crystal  symmetry  case  theory  remark  result
baddeleyite (ZrO2)  -  point defect Te(O), oxygen site having 3 zirconium neighbours, mean distance 2.09 Å, excess of spin-up over spin-down worth 0 μB at charge 0 and 1 μB at charge -1  DD-r²SCAN  the host also self-traps holes; such values missed their lab check  vertical transition energy for radiative hole capture, initial charge state -1 4.42 eV
Si  -  Sn(Si)-V(Si) associate, total magnetization (μB): 1 for q = -1, 0 for q = -2  hybrid DFT (HSE06)  it has rearranged away from the named sites; such energies were too low in their lab check  vertical PL energy, conduction band electron captured by the defect at q = -1 0.14 eV; vertical photoionization energy for electron emission from charge state -2 0.25 eV; vertical transition energy for radiative hole capture, initial charge state -2 0.89 eV; vertical optical transition energy for hole ionization at q = -1 0.99 eV
monoclinic HfO2  P2_1/c, monoclinic  point defect H(i), spin-polarized, total moment 0 μB at charge state +1 and 1 μB at charge state 0, not the lowest-energy structure but a metastable one at charge state 0  HISS  one charge is never the lowest (negative U); the host also self-traps holes; such values missed their lab check  vertical transition energy for radiative hole capture, initial charge state 0 5.10 eV
Ge  -  point defect Co(Ge), total magnetization (μB): 2 for q = -1, 3 for q = -2  hybrid DFT (HSE06)  this level is far from its measurements; such energies were too low in their lab check  vertical PL energy, conduction band electron captured by the defect at q = -1 0.45 eV; vertical photoionization energy for electron emission from charge state -2 0.52 eV; vertical transition energy for radiative hole capture, initial charge state -2 0.27 eV; vertical optical transition energy for hole ionization at q = -1 0.34 eV